Computed values

(-111)-oriented monoclinic HfO2 after surface hydroxylation (2.3 × 10¹⁴ terminal and 2.3 × 10¹⁴ bridging OH groups/cm²), surface Hf atom (bonded to 6 O, and to Cl of the adsorbate; 1.9 Å below the adsorbate-free surface's top heavy atom; one of 2 alike) beside intact adsorbed MoOCl4, 0.76 nm⁻² coverage / r²SCAN+rVV10 (remark: partly dissociated, with a bond stretched by over 18%; a bond of the surface opens) / min. Hf-O bond distance: 2.03 Å / longest Hf–O bond length: 2.26 Å / surface–adsorbate Hf–Cl bond length: 2.72 Å